When Zn₂CdTe₂Se in Cc is calculated with HSE06+D3, the formation energy per atom is -0.59 eV per atom.

When Pd₂₀Mg₃P₆ in Fm3̄m is calculated with r²SCAN, the formation energy per atom is -0.61 eV per atom.

When Mg₇FeO₁₆ in R3̄ is calculated with r²SCAN, the formation energy per atom is -1.72 eV per atom.

When Pd₂DyP₂ in I4/mmm is calculated with r²SCAN, the formation energy per atom is -1.03 eV per atom.

We ran r²SCAN on Hf4CN2 in C2/m and found that its formation energy per atom is -1.38 eV per atom.

When Tc₂TaZr in Fm3̄m is calculated with r²SCAN, the formation energy per atom is -0.49 eV per atom.

We ran r2SCAN+rVV10 on zinc orthostannate in Pbam and found that its formation energy per atom is -1.76 eV per atom.

We ran r²SCAN on Ga₇AgCa₂ in P4̄m2 and found that its formation energy per atom is -0.41 eV per atom.

We ran r²SCAN on OsBaB in P4/nmm and found that its formation energy per atom is -0.22 eV per atom.

When Sr2Nb2O7 in Cmc21 is calculated with r²SCAN, the formation energy per atom is -3.20 eV per atom.

When Mn₂Li₂Si₂O₇ in Ama2 is calculated with r2SCAN+U, the formation energy per atom is -2.63 eV per atom.

When NiCa₂Ge₂ in C2/m is calculated with r²SCAN, the formation energy per atom is -0.64 eV per atom.